formula; system; theory; remark; result
MoSi₂ growth on Si-terminated h-MoSi₂(101̄1) by thermal ALD with sequential MoCl₄ and SiH₄ pulses; doses: 10 Pa for 2 s then 100 Pa for 10 s, with 5 s purges; a mean-field microkinetic model on rev-vdW-DF2 (worse than guessing on published processes); "this model missed its lab check; some by-products' volatility is assumed; saturation is unsure, as dense layers rebuild the surface; no growth of MoSi2; that may be false, as this functional puts deposition too far uphill"; "net GPC (Mo, 100 °C) 0.00 atoms/nm²; net GPC (Si, 100 °C) 0.00 atoms/nm²"
Mo-on-Mo(321) thermal ALD (MoO₂(acac)2 → Al(CH₃)₃); doses: 10 Pa for 2 s then 100 Pa for 10 s, with 5 s purges, acac: acetylacetonate; a mean-field microkinetic model on optB88-vdW//rev-vdW-DF2 (worse than guessing on published processes); "this model missed its lab check; every site acts as a step edge in the model; the precursor already loosens a ligand as it lands; the model has no sink for the precursor's carbon, so any that stays limits growth; saturation is unsure, as dense layers rebuild the surface; no growth of Mo, with solid C favoured; that may be false, as this functional puts deposition too far uphill; not yet steady"; "net GPC (Mo, 100 °C) 0.0057 atoms/nm²; net GPC (Mo, 400 °C) 0.00 atoms/nm²"